Simulation summary

Li2Tl2STe3 in C2, no. 5, biaxial ε∥ = -0.5%, (001) plane by DD-r2SCANH+SOC => theoretical smallest direct gap 1.385 eV
Cu2InGaSe2O2 in Fmm2, no. 42 by HSE06 => energy of formation -0.74 eV/atom
Rb2BaSrI6 in R3 by r2SCAN+D4 => hole mass (harmonic mean over directions) 1.096 m_e
Ge4As7N in R3, no. 146 by PBEsol (remark: doubtful: the cell is unstable against strain in DFT) => elastic constant C11 91.11 GPa, elastic constant C12 66.18 GPa, elastic constant C13 45.91 GPa, elastic constant C33 99.66 GPa, elastic constant C44 -4.98 GPa
Sc2ZrAl6 in P6/mmm by LDA => density of states within about 0.2 eV of the Fermi level 0.349 states/eV per atom
Mg4AuTl in I422 by SCAN => density of states within about 0.2 eV of the Fermi level 0.309 states/eV per atom
PtRhCu2 in Cmmm, no. 65 by PBEsol => Poisson's ratio (Hill average) 0.361, longitudinal speed of sound in a polycrystal 4.807 km/s, transverse speed of sound in a polycrystal 2.240 km/s, elastic Debye temperature 319.9 K
CoRuAu2 in I-4m2, no. 119 by r2SCAN+SOC => density of states within about 0.2 eV of the Fermi level 0.639 states/eV per atom, largest spin moment on one atom 2.182 μB, largest orbital moment on one atom, in size 0.069 μB
Ru2RhNi in P2/m by HSE06 (remark: doubtful: it includes the strain energy of another functional's geometry) => energy of formation 0.23 eV/atom
SrBr3 in P-1, no. 2 by r2SCAN => lowest optical phonon at the zone centre (negative if imaginary) 42.37 cm⁻¹, mean electronic relative permittivity 3.941, long-wavelength refractive index (mean over directions) 1.985
NiAu5 in Cmmm, no. 65 by AM05 => density of states within about 0.2 eV of the Fermi level 0.450 states/eV per atom
CuAl2SbSe2 in I-4m2, no. 119 by PBEsol => bulk modulus 64 GPa